[HSE06 hybrid DFT] AlZr4N3 (Pm-3m, #221): formation enthalpy = -0.90 eV per atom
[r2SCAN meta-GGA] ScRbGeBr3Cl3 (P1, #1): formation enthalpy = -1.78 eV per atom
[HSE06 hybrid DFT] PdAu2In4 (R-3m): formation enthalpy = -0.34 eV per atom
[DFT (PBEsol)] MoWO5 (I4mm): formation enthalpy = -1.90 eV per atom
[DFT-LDA] AgMgSr (P4/nmm, #129): formation enthalpy = -0.24 eV per atom
[DFT-LDA] AuPtTi6 (Pm-3, #200) (remark: doubtful: it includes the strain energy of another functional's geometry): formation enthalpy = -0.55 eV per atom
[DFT-LDA] AuTa (Cmme, #67) (remark: doubtful: it includes the strain energy of another functional's geometry): formation enthalpy = -0.09 eV per atom
[MACE-MPA-0 (machine-learned potential)] ZnBe2Se3 (Cc, #9): formation enthalpy = -0.76 eV per atom
[optB88-vdW] ZnAg2Sc (Fm-3m, #225): formation enthalpy = -0.30 eV per atom
[HSE06 hybrid DFT] In4Pd4BiSb3 (P-43m): formation enthalpy = -0.47 eV per atom
[r2SCAN meta-GGA] V2Sn (I4/mmm): formation enthalpy = -0.09 eV per atom
[BLYP] InAgAuPd (Pmmm, #47) (remark: doubtful: it relaxed to a cell whose proportions differ from the given one's by over 8%): formation enthalpy = -0.19 eV per atom
[HSE06 hybrid DFT] SnZrTiHf (P4mm, #99): formation enthalpy = -0.20 eV per atom
[r²SCAN+rVV10] Pb2Sn2S3Te (Pmmm): formation enthalpy = -0.51 eV per atom
[PBEsol+D3] CsSeO4 (P-1, #2) (remark: doubtful: it includes the strain energy of another functional's geometry): formation enthalpy = -1.07 eV per atom
[HSE06 hybrid DFT] InPdO2 (R-3m, #166): formation enthalpy = -1.05 eV per atom